Simulation summary

Mo2WTe6, sheet by LAK (remark: doubtful: it includes the strain energy of another functional's geometry) → mixing enthalpy ΔH_mix with respect to MoTe2 and WTe2 in the same 2D structure -1.456 meV/atom
TiSnO4 (010) (No. 65), thickness t = 10.0 Å by GGA-PBEsol → EA 5.59 eV
ordered Ba0.5Sr1.5S3 (No. 44) by HSE → computed E_gap 2.29 eV
HfTiTe4 (P-3m1), neutral Te vacancy (next to 3 Hf), 24-atom cell, from the pure elements by r2SCAN+rVV10 (remark: doubtful: it includes the strain energy of another functional's geometry) → defect formation energy 3.12 eV
ordered Mg0.5Zn0.5O (11-20) (No. 156), thickness t = 6.6 Å by HSE06@PBE → computed E_gap 3.92 eV; vs experiment: Mg0.5Zn0.5O (alloy): band gap = 4.5 eV (film)
LiCrRu2 (No. 225) by DFT-LDA → DOS within ~0.2 eV of EF 0.830 states/eV per atom, average vF 3.427 10⁵ m/s
AuO2, (001) film, about 7 Å thick by GGA-PBEsol → unit-cell edge length a 4.157 Å, avg. NN distance rNN 2.087 Å, out-of-plane distance between the outermost atoms 5.728 Å
CsCdBr3 (No. 194) by GGA-PBE → unit-cell edge length a 7.894 Å, c lattice constant 6.920 Å, mass density 4.313 g/cm3, avg. NN distance rNN 3.046 Å, minimum distance between any two atoms 2.820 Å; vs experiment: a = 7.681, c = 6.726 Å (hexagonal), density = 4.77 g/cm³ (hexagonal)
ordered GaTe0.5Se0.5 (No. 160), 2D sheet, 4 monolayers by vdW-DF2 (remark: doubtful) → IP 4.12 eV
V3As2Se3 (No. 189) by HSEsol (remark: not the ground state) → maximum spin magnetic moment on a single atom 1.490 μB
ordered W0.5Mo0.5O2 (010) (No. 65), thickness t = 3.5 Å by GGA-PBEsol → avg. NN distance rNN 1.949 Å, slab thickness d between the centres of the outermost atoms 2.709 Å, minimum distance between any two atoms 1.908 Å
ordered In0.6Al0.2Ga0.2P (010) (No. 8), thickness t = 6.0 Å by AM05 → IP 5.22 eV
ordered GeS0.4Te0.6 (010) (No. 8), thickness t = 8.0 Å by HSE06@PBE → computed E_gap 1.19 eV
tetragonal γ-LiAlO2 (001), thickness t = 7.8 Å by DFT-LDA → computed E_gap 3.75 eV
ordered W0.5Mo0.5S1.5Se0.5 (No. 8), 2D sheet, 2 monolayers by GGA-PBE (remark: doubtful) → IP 5.65 eV
W2MoGe3Si3 (010) (No. 8), thickness t = 4.6 Å by GGA-PBEsol → DOS within ~0.2 eV of EF 0.593 states/eV per atom
Nb4SiGe2Sn3 (Imm2) by RPBE → mean atomic volume 22.1 Å^3/atom
tetragonal SiS2 (I-42d), (110) surface, 12.0 Å film by HSE06@PBE → computed lowest direct band-gap energy E_dir 3.622 eV
TiNbC2 (No. 123) by WC → mean atomic volume 10.6 Å^3/atom
ε-AuSn2 by GGA-PBE → E_f -0.14 eV/atom; vs experiment: formation enthalpy = -10.14 kcal/mol (298.15 K)
RuRh2CoAl4 (P4mm), (110) surface, 4.2 Å film by GGA-PBEsol → specific surface energy 2.45 J m-2
HfSn3O8 (No. 47) by HSE → computed widest band gap in the vicinity of the Fermi level 2.956 eV, computed HOMO-LUMO gap 2.956 eV
Mg2PCl (No. 187) by revPBE → computed E_gap 1.40 eV
ordered MgS0.6Se0.4 (11-20) (No. 160), thickness t = 8.2 Å by HSE → computed E_gap 3.98 eV
MoS2, P at the S position (P_S) in a sheet, doped with 7.14% phosphorus by GGA-PBEsol → work function 5.87 eV
SnHfSi2O8 (No. 2) by GGA-PBEsol → E_f -2.61 eV/atom
Pb4SSe2Te (Pmmm), As substituting for S, 1 in 4 by r²SCAN → unit-cell edge length a 4.377 Å, cell parameter along the b axis 6.238 Å, c lattice constant 8.805 Å, average nearest-neighbor distance at the 6-coordinate dopant site 2.996 Å, volume change per atom -0.239 %
BiSb (R3m), (11-20) surface, 13.3 Å film by PBEsol+D3 → computed E_gap 0.20 eV
NaO4I (No. 15), N at the O position (N_O), substituted fraction x = 1/16 by r²SCAN → unit-cell edge length a 7.455 Å, cell parameter along the b axis 11.87 Å, c lattice constant 5.297 Å, average distance from the impurity site to its closest neighbour 1.902 Å, volume change per atom 1.190 %
PbF2 (R-3m), S substituting for F, under -3% of biaxial strain in the (111) plane, 1 in 16 by SevenNet-0 (machine-learned potential) → substitution energy 4.31 eV
rutile GeO2 (No. 136), Fe at the Ge position (Fe_Ge), substituted fraction x = 1/8 by optB88-vdW → M_tot per cell 1.999 μB, maximum spin magnetic moment on a single atom 1.571 μB
In3Al3Se4Te2, 2D sheet by GGA-PBEsol → electron band mass 0.24 m₀